Relaxed structures from a DFT study of an O vacancy near the interface of amorphous ZrO2 on amorphous SiO2

They can include metastable forms and reference structures, such as a clean host or a free molecule. Learned potentials proposed many of the starting structures, and made any amorphous part.

A periodic cell (O149Si35Zr40, charge -1, net moment 1 μB), relaxed in HSE06:
224
Lattice="11 0 0 0 11 0 0 0 24.5741" pbc="T T T"
O 7.166 3.753 0.237
Zr 8.02 7.393 0.227
Zr 3.303 10.885 0.181
Si 8.062 2.375 0.306
O 0.789 8.802 0.48
Zr 1.744 5.366 0.939
Zr 4.255 7.676 0.913
O 7.017 1.254 0.957
O 1.522 0.517 1.161
O 9.329 2.619 1.239
O 6.13 8.101 1.231
Zr 10.739 10.401 1.234
O 9.051 8.895 1.288
Zr 7.273 10.15 1.488
O 3.922 0.917 1.882
O 8.496 6.451 1.998
O 3.306 9.2 2.035
O 9.093 0.19 2.105
Zr 2.23 2.188 2.227
O 0.623 6.302 2.312
O 3.466 6.542 2.403
O 4.269 3.34 2.611
O 1.864 4.159 2.713
Zr 5.707 1.946 2.794
O 0.14 9.219 2.949
O 5.823 10.769 2.966
O 7.386 3.019 3.08
O 0.369 1.9 3.195
Zr 9.261 1.997 3.181
Zr 1.66 7.878 3.162
O 7.533 9.074 3.236
Zr 7.903 5.041 3.341
Zr 9.286 8.137 3.269
O 9.711 4.152 3.538
Zr 3.76 10.495 3.606
Zr 3.963 5.05 3.754
O 5.954 5.452 3.809
O 2.575 1.084 4.045
Zr 0.364 5.143 4.18
O 8.131 0.594 4.426
O 10.869 7.198 4.441
O 8.298 6.656 4.578
O 2.764 8.854 4.594
O 5.285 1.668 4.701
O 2.201 6.05 4.678
Zr 6.764 9.984 4.884
Zr 1.03 1.838 5.203
O 9.091 9.081 5.309
O 4.761 10.146 5.284
O 9.955 2.181 5.353
O 3.831 3.861 5.428
O 1.249 3.811 5.498
O 7.608 4.384 5.625
O 6.129 8.108 5.557
O 4.442 6.26 5.703
O 0.245 0.016 5.781
Zr 6.51 6.154 5.858
O 10.235 5.322 6.066
Zr 9.143 0.314 6.156
Zr 9.742 7.319 6.215
Zr 4.118 8.354 6.218
Zr 4.415 2.167 6.433
Zr 9.135 3.631 6.627
Zr 2.688 5.17 6.604
O 2.402 1.592 6.77
O 7.258 10.628 6.773
O 8.05 6.749 7.22
O 0.407 8.001 7.229
O 8.35 1.831 7.276
Zr 0.795 10.009 7.376
O 2.753 9.657 7.486
O 3.15 6.975 7.566
O 4.857 0.517 7.652
O 5.871 2.838 7.698
O 9.773 10.302 7.891
O 3.382 3.665 8.031
O 5.067 8.699 8.011
O 0.1 3.05 8.053
O 1.235 5.476 8.105
O 5.818 5.724 8.207
Zr 6.757 0.939 8.307
O 8.854 4.216 8.579
Zr 1.845 2.203 8.674
O 0.886 0.414 8.84
Zr 1.659 7.367 8.884
Zr 7.806 5.986 9.082
Zr 4.005 10.292 9.072
Zr 5.087 3.955 9.33
Zr 10.835 4.596 9.355
Zr 4.896 7.322 9.448
O 9.786 6.437 9.48
O 3.354 1.235 9.665
O 0.413 8.89 9.713
O 6.074 10.392 9.719
O 8.409 1.066 9.77
O 3.183 8.438 9.793
Zr 10.078 10.762 9.862
O 6.924 7.546 9.954
O 3.79 5.741 10.06
O 5.957 2.168 10.175
O 6.873 4.565 10.293
O 1.374 3.498 10.434
O 1.089 6.222 10.613
Zr 7.97 2.858 10.692
O 9.064 9.222 10.813
O 9.835 3.663 11.015
O 3.98 3.597 11.143
Zr 10.431 7.632 11.072
Zr 7.043 9.321 11.116
O 10.816 0.886 11.275
O 3.879 10.542 11.444
Zr 4.21 1.629 11.547
O 5.118 8.293 11.464
Zr 2.604 5.036 11.582
Zr 0.24 2.584 12.068
O 9.01 6.615 12.143
O 7.338 10.846 12.306
Si 4.195 9.272 12.38
O 2.374 1.867 12.526
O 7.891 2.38 12.571
O 0.414 7.838 12.753
O 5.465 1.547 13.055
Si 7.024 1.15 13.188
O 0.989 4.319 13.175
O 3.49 5.875 13.156
O 7.284 8.193 13.179
O 2.964 8.672 13.239
Si 8.432 7.072 13.549
O 5.229 9.725 13.584
O 0.313 1.852 13.946
Si 1.852 1.415 14.018
O 2.021 10.85 14.214
Si 0.1 7.603 14.306
Si 6.175 8.652 14.319
O 7.749 5.914 14.441
O 9.622 4.151 14.486
Si 4.317 6.036 14.522
O 9.505 7.849 14.491
Si 0.221 4.556 14.618
O 5.357 7.297 14.576
Si 2.357 9.345 14.593
O 7.461 0.88 14.721
O 5.066 4.615 14.777
O 0.411 6.134 14.863
O 2.763 2.179 15.095
O 1.021 8.632 15.131
Si 8.41 4.772 15.384
O 7.039 9.364 15.488
O 3.426 9.323 15.808
O 3.455 6.299 15.89
Si 7.622 10.846 15.926
O 7.204 3.829 15.959
O 0.672 3.868 16.01
Si 5.586 3.937 16.157
O 4.895 2.504 16.488
O 9.138 10.927 16.508
Si 3.35 2.03 16.587
O 9.161 5.406 16.666
O 3.077 0.538 17.11
O 0.238 1.452 17.092
O 6.711 0.299 17.172
Si 0.834 2.963 17.33
Si 4.182 6.249 17.343
Si 3.347 9.972 17.286
O 5.066 4.883 17.385
O 2.438 2.931 17.582
O 5.262 7.43 17.593
Si 9.95 0.669 17.704
O 4.704 9.901 18.094
Si 8.876 5.725 18.216
O 2.333 9.101 18.19
O 7.537 6.559 18.302
Si 6.157 10.434 18.398
O 9.11 1.814 18.52
O 3.077 6.503 18.492
O 0.09 3.509 18.672
Si 6.416 7.585 18.716
O 7.022 9.088 18.675
O 10.069 6.59 18.834
O 10.324 10.56 18.823
O 8.64 4.353 19.026
Si 2.57 7.872 19.23
Si 9.64 3.131 19.32
O 6.078 0.358 19.689
O 1.185 7.548 19.904
O 5.914 7.202 20.207
Si 10.655 7.235 20.184
O 3.596 8.32 20.412
Si 9.915 10.238 20.362
O 9.918 8.634 20.559
O 8.439 10.778 20.721
Si 7.044 0.545 20.948
O 9.653 2.93 20.938
O 7.219 2.127 21.115
O 10.957 0.023 21.32
Si 4.743 7.557 21.264
O 10.53 6.155 21.389
Si 8.367 2.904 21.94
O 4.082 6.219 21.884
O 6.294 10.95 22.231
O 7.822 4.374 22.326
O 5.389 8.488 22.431
O 0.963 7.763 22.669
Si 0.431 0.426 22.814
O 2.735 3.981 22.769
O 0.999 1.935 22.92
Si 10.871 6.55 22.935
Si 3.91 5.065 23.01
O 5.266 4.195 23.059
O 1.717 10.376 23.119
Si 6.098 9.719 23.224
O 8.555 2.099 23.338
Si 6.743 4.642 23.515
O 9.511 7.038 23.614
Si 2.217 2.725 23.745
Si 1.588 8.809 23.683
O 3.391 1.552 23.777
O 10.364 0.016 23.928
O 0.569 5.487 23.919
O 6.688 6.175 23.932
O 3.171 8.692 24.025
O 7.481 9.314 23.961
O 3.612 5.849 24.436
O 5.242 10.237 24.512

A periodic cell (O149Si35Zr40, charge -2), relaxed in HSE06:
224
Lattice="11 0 0 0 11 0 0 0 24.5741" pbc="T T T"
O 7.272 3.903 0.124
Zr 3.404 10.856 0.116
Si 8.085 2.491 0.242
Zr 8.088 7.464 0.199
O 0.963 8.697 0.819
O 7.026 1.421 0.904
Zr 4.374 7.607 0.946
O 9.415 2.836 1.138
O 1.665 0.362 1.171
O 6.253 8.085 1.208
O 9.059 8.96 1.335
Zr 0.032 4.311 1.385
Zr 7.249 10.201 1.44
Zr 10.802 10.534 1.464
O 4.043 1.003 1.733
O 8.954 0.291 2.01
Zr 2.2 2.221 1.991
O 8.524 6.474 1.995
O 3.463 9.266 1.983
O 0.661 6.051 2.372
O 3.44 6.72 2.508
O 4.121 3.479 2.597
Zr 5.613 2.054 2.702
O 0.096 1.399 2.945
O 5.85 10.884 2.942
O 7.345 3.123 2.983
Zr 1.574 7.789 3.094
O 0.059 9.228 3.056
Zr 9.17 1.969 3.181
O 7.498 9.146 3.24
O 1.271 3.632 3.275
O 9.754 4.225 3.305
Zr 7.878 5.101 3.338
Zr 9.235 8.181 3.274
Zr 3.743 10.524 3.479
Zr 3.981 5.176 3.756
O 5.949 5.565 3.778
O 2.581 1.095 3.931
O 8.114 0.647 4.414
Zr 0.351 5.146 4.384
O 10.863 7.223 4.454
O 2.682 8.837 4.516
O 5.311 1.767 4.646
O 8.284 6.715 4.593
O 2.196 6.029 4.7
Zr 1.086 2.042 4.886
Zr 6.714 10.063 4.856
O 9.934 2.345 5.221
O 4.71 10.178 5.205
O 9.095 9.147 5.311
O 3.819 3.899 5.398
O 6.115 8.17 5.53
O 0.244 0.223 5.622
O 7.605 4.433 5.577
O 4.454 6.3 5.702
O 1.221 3.892 5.821
Zr 6.518 6.237 5.871
Zr 9.171 0.389 6.102
O 10.143 5.382 6.114
Zr 4.077 8.394 6.147
Zr 9.726 7.425 6.222
Zr 4.407 2.195 6.358
O 2.374 1.624 6.65
Zr 9.095 3.67 6.635
Zr 2.706 5.175 6.642
O 7.273 10.678 6.746
Zr 0.883 10.15 7.121
O 8.373 1.862 7.241
O 8.039 6.828 7.236
O 0.418 8.121 7.196
O 2.795 9.698 7.383
O 4.848 0.549 7.606
O 3.129 7.026 7.557
O 5.874 2.856 7.666
O 9.871 10.346 7.777
O 3.388 3.674 8.023
O 5.056 8.725 7.96
O 1.206 5.535 8.117
O 0.051 3.036 8.154
O 5.819 5.74 8.183
Zr 6.751 0.962 8.272
Zr 1.843 2.215 8.551
O 8.832 4.243 8.584
O 0.98 0.368 8.719
Zr 1.612 7.44 8.847
Zr 3.982 10.336 9.016
Zr 7.792 6.008 9.088
Zr 5.101 3.963 9.317
Zr 10.841 4.623 9.375
Zr 4.864 7.361 9.393
O 9.766 6.461 9.493
O 3.343 1.275 9.637
O 8.407 1.049 9.722
O 3.154 8.494 9.743
O 6.044 10.418 9.683
O 0.385 8.905 9.786
Zr 10.149 10.712 9.766
O 6.888 7.562 9.936
O 3.799 5.76 10.044
O 5.963 2.174 10.149
O 6.877 4.563 10.283
O 1.401 3.548 10.438
O 1.086 6.266 10.608
Zr 7.99 2.837 10.659
O 9.041 9.232 10.764
O 9.838 3.662 11.015
O 10.867 0.907 11.128
O 4 3.616 11.135
Zr 10.415 7.634 11.094
Zr 7.03 9.345 11.071
O 5.093 8.319 11.434
O 3.862 10.567 11.44
Zr 4.218 1.643 11.518
Zr 2.609 5.059 11.544
Zr 0.272 2.575 12.013
O 8.992 6.604 12.165
O 7.319 10.83 12.304
Si 4.179 9.29 12.363
O 2.39 1.861 12.512
O 7.908 2.35 12.54
O 0.405 7.819 12.774
O 5.474 1.556 13.041
Si 7.028 1.143 13.181
O 0.944 4.307 13.166
O 3.465 5.856 13.173
O 7.264 8.185 13.165
O 2.955 8.667 13.223
Si 8.412 7.075 13.564
O 5.206 9.726 13.581
O 0.305 1.808 13.884
Si 1.847 1.39 13.989
O 2.008 10.826 14.201
Si 0.085 7.583 14.323
Si 6.154 8.646 14.301
O 9.584 4.152 14.519
O 7.735 5.936 14.488
Si 4.299 6.028 14.533
O 9.492 7.854 14.5
Si 0.189 4.535 14.608
O 5.332 7.295 14.565
Si 2.347 9.323 14.585
O 7.483 0.859 14.715
O 5.06 4.613 14.795
O 0.383 6.112 14.884
O 2.753 2.14 15.08
O 1.017 8.609 15.139
Si 8.398 4.793 15.431
O 7.029 9.345 15.472
O 3.406 9.296 15.81
O 3.456 6.294 15.913
Si 7.628 10.815 15.919
O 0.657 3.803 15.973
O 7.193 3.846 16
Si 5.571 3.926 16.173
O 4.894 2.478 16.467
O 9.141 10.853 16.528
Si 3.352 1.996 16.567
O 9.16 5.424 16.712
O 3.086 0.509 17.107
O 0.248 1.379 17.086
O 6.71 0.263 17.161
Si 0.831 2.904 17.294
Si 3.337 9.94 17.292
O 5.025 4.84 17.411
Si 4.175 6.23 17.371
O 2.433 2.897 17.554
O 5.297 7.37 17.62
Si 9.968 0.592 17.722
O 4.706 9.857 18.076
O 2.322 9.084 18.214
Si 8.903 5.686 18.282
O 7.589 6.552 18.405
Si 6.154 10.404 18.392
O 9.117 1.751 18.498
O 3.065 6.506 18.511
O 0.088 3.467 18.621
O 7.012 9.061 18.695
Si 6.425 7.551 18.77
O 10.357 10.517 18.874
O 8.635 4.277 19.016
O 10.123 6.473 18.956
Si 9.657 3.068 19.288
Si 2.571 7.868 19.276
O 6.081 0.353 19.665
O 1.21 7.547 20.007
O 5.902 7.165 20.247
Si 10.691 7.163 20.3
O 3.623 8.33 20.42
Si 9.921 10.168 20.413
O 9.918 8.56 20.607
O 8.43 10.712 20.689
Si 7.06 0.523 20.92
O 9.737 2.853 20.895
O 7.291 2.098 21.076
Si 4.729 7.535 21.308
O 10.912 10.917 21.439
O 10.618 6.105 21.521
Si 8.446 2.877 21.887
O 4.025 6.217 21.907
O 7.946 4.374 22.197
O 6.308 10.952 22.205
O 5.401 8.505 22.43
Si 0.459 0.289 22.928
O 5.395 4.252 22.906
O 1.096 1.776 22.956
O 2.837 3.959 22.978
Si 4.005 5.08 23.101
Si 10.89 6.351 23.121
O 1.191 7.355 23.093
Si 6.159 9.715 23.2
O 1.644 10.128 23.213
O 8.618 2.119 23.313
Si 6.856 4.736 23.353
O 3.527 1.34 23.459
O 6.899 6.28 23.694
O 9.649 7.185 23.67
Si 2.386 2.543 23.776
Si 1.651 8.625 23.945
O 7.567 9.338 23.897
O 0.086 5.073 24.087
O 3.269 8.641 24.117
O 10.416 10.976 24.101
O 4.044 5.913 24.486
O 5.385 10.242 24.535

A periodic cell (O149Si35Zr40, charge -2), relaxed in HSE06:
224
Lattice="11 0 0 0 11 0 0 0 24.5741" pbc="T T T"
Zr 3.327 0.135 0.055
O 7.18 3.783 0.196
Zr 8.058 7.4 0.23
Si 8.067 2.401 0.284
O 0.777 8.715 0.511
O 7.024 1.286 0.942
Zr 1.85 5.271 1.015
Zr 4.288 7.775 0.956
O 9.335 2.659 1.205
O 1.578 0.303 1.274
O 6.163 8.085 1.256
O 9.05 8.893 1.306
Zr 10.788 10.365 1.261
Zr 7.3 10.178 1.491
O 4.003 0.967 1.826
Zr 2.263 2.259 1.973
O 8.5 6.453 2.003
O 9.104 0.203 2.081
O 3.309 9.106 2.184
O 0.665 6.305 2.336
O 3.334 6.547 2.332
O 4.337 3.432 2.529
Zr 5.716 1.992 2.765
O 1.953 4.229 2.892
O 7.399 3.058 3.047
O 0.126 9.192 2.994
O 5.84 10.805 2.96
O 0.343 1.911 3.097
Zr 9.29 2.017 3.135
O 7.538 9.101 3.246
Zr 7.895 5.054 3.343
Zr 1.66 7.886 3.288
Zr 9.281 8.141 3.282
O 9.718 4.193 3.545
Zr 3.745 10.559 3.557
Zr 3.928 5.062 3.739
O 5.94 5.504 3.792
O 2.624 1.132 4.014
Zr 0.384 5.157 4.17
O 8.139 0.619 4.404
O 10.867 7.203 4.469
O 8.293 6.685 4.588
O 5.32 1.719 4.692
O 2.197 6.137 4.731
O 2.664 8.925 4.712
Zr 6.751 10.033 4.863
Zr 1.075 1.901 5.056
O 4.743 10.174 5.241
O 9.966 2.224 5.316
O 9.117 9.103 5.31
O 3.84 3.901 5.419
O 1.251 3.852 5.535
O 7.597 4.413 5.611
O 6.13 8.157 5.557
O 0.264 0.088 5.674
O 4.441 6.312 5.703
Zr 6.504 6.199 5.83
Zr 9.163 0.36 6.113
O 10.225 5.355 6.101
Zr 9.738 7.349 6.233
Zr 4.119 8.397 6.221
Zr 4.413 2.181 6.4
Zr 9.141 3.662 6.588
Zr 2.693 5.208 6.61
O 2.399 1.606 6.733
O 7.274 10.658 6.757
O 8.032 6.781 7.222
O 0.424 8.062 7.228
Zr 0.851 10.073 7.235
O 8.365 1.857 7.255
O 2.78 9.672 7.499
O 4.859 0.535 7.639
O 3.179 7 7.603
O 5.868 2.85 7.689
O 9.84 10.325 7.829
O 3.38 3.684 8.025
O 5.08 8.729 8.014
O 0.109 3.067 8.076
O 1.234 5.526 8.101
O 5.808 5.73 8.216
Zr 6.771 0.956 8.278
Zr 1.854 2.211 8.624
O 8.862 4.235 8.56
O 0.935 0.397 8.774
Zr 1.654 7.422 8.877
Zr 7.799 5.986 9.069
Zr 4.011 10.323 9.074
Zr 5.092 3.961 9.32
Zr 10.842 4.62 9.342
Zr 4.889 7.339 9.431
O 9.774 6.456 9.483
O 8.419 1.054 9.744
O 3.361 1.265 9.666
O 6.083 10.413 9.71
O 3.185 8.469 9.803
O 0.407 8.903 9.77
Zr 10.131 10.735 9.805
O 6.918 7.548 9.952
O 3.795 5.757 10.072
O 5.963 2.173 10.174
O 6.886 4.555 10.282
O 1.39 3.532 10.435
O 1.088 6.249 10.605
Zr 7.987 2.842 10.669
O 9.064 9.232 10.795
O 9.84 3.673 11.002
O 3.993 3.616 11.148
Zr 10.422 7.629 11.081
Zr 7.051 9.335 11.09
O 10.851 0.91 11.191
O 3.889 10.566 11.447
Zr 4.228 1.652 11.54
O 5.125 8.313 11.464
Zr 2.605 5.055 11.561
Zr 0.253 2.592 12.032
O 8.995 6.617 12.162
O 7.327 10.833 12.323
Si 4.197 9.289 12.373
O 2.384 1.873 12.521
O 7.918 2.358 12.554
O 0.412 7.808 12.767
O 5.479 1.568 13.059
Si 7.033 1.151 13.189
O 0.96 4.32 13.18
O 3.473 5.877 13.168
O 7.275 8.202 13.19
O 2.955 8.683 13.218
Si 8.42 7.082 13.564
O 5.209 9.735 13.598
O 0.302 1.84 13.911
Si 1.842 1.413 13.999
O 2.002 10.847 14.208
Si 0.094 7.588 14.318
Si 6.161 8.661 14.32
O 9.596 4.157 14.512
O 7.736 5.932 14.47
Si 4.305 6.043 14.528
O 9.501 7.853 14.504
Si 0.2 4.546 14.621
O 5.342 7.305 14.581
Si 2.347 9.343 14.576
O 7.465 0.884 14.731
O 5.06 4.623 14.787
O 0.394 6.122 14.893
O 2.746 2.17 15.09
O 1.021 8.622 15.13
Si 8.398 4.79 15.412
O 7.022 9.371 15.497
O 3.417 9.32 15.792
O 3.449 6.301 15.902
Si 7.623 10.844 15.932
O 0.651 3.836 16.005
O 7.193 3.843 15.983
Si 5.573 3.937 16.164
O 4.888 2.498 16.476
O 9.146 10.9 16.506
Si 3.343 2.022 16.576
O 9.147 5.428 16.695
O 3.079 0.531 17.105
O 0.245 1.416 17.103
O 6.738 0.297 17.199
Si 0.827 2.937 17.325
Si 3.348 9.964 17.271
O 5.04 4.865 17.399
Si 4.171 6.242 17.357
O 2.431 2.92 17.574
O 5.266 7.407 17.612
Si 9.955 0.631 17.713
O 4.717 9.886 18.054
O 2.337 9.1 18.183
Si 8.868 5.706 18.255
O 7.528 6.535 18.364
Si 6.16 10.418 18.405
O 9.112 1.78 18.517
O 3.066 6.504 18.503
O 0.083 3.486 18.663
Si 6.405 7.569 18.75
O 7.018 9.068 18.686
O 10.315 10.523 18.837
O 10.058 6.545 18.908
O 8.623 4.309 19.015
Si 2.562 7.879 19.236
Si 9.637 3.1 19.314
O 6.05 0.319 19.71
O 1.174 7.562 19.9
O 5.888 7.199 20.237
Si 10.664 7.212 20.244
O 3.589 8.336 20.412
Si 9.902 10.214 20.385
O 9.913 8.611 20.6
O 8.416 10.745 20.714
O 9.66 2.908 20.928
Si 7.029 0.524 20.96
O 7.224 2.108 21.087
O 10.927 0.024 21.336
Si 4.717 7.573 21.291
O 10.594 6.137 21.453
Si 8.363 2.893 21.919
O 4.034 6.247 21.912
O 7.817 4.369 22.275
O 6.301 10.957 22.263
O 5.368 8.512 22.443
O 1.024 7.758 22.697
Si 0.424 0.412 22.833
O 2.742 3.99 22.874
O 1.034 1.905 22.951
O 5.272 4.247 23.05
Si 10.946 6.543 23.005
Si 3.903 5.096 23.053
O 1.698 10.357 23.124
O 3.573 1.47 23.241
O 8.55 2.098 23.317
Si 6.085 9.727 23.258
Si 6.761 4.676 23.477
O 9.567 7.036 23.646
Si 2.392 2.569 23.702
Si 1.61 8.814 23.737
O 6.741 6.212 23.868
O 10.369 0.009 23.956
O 0.642 5.503 24.007
O 7.481 9.314 23.969
O 3.18 8.707 24.092
O 3.63 5.886 24.48
O 5.241 10.224 24.558
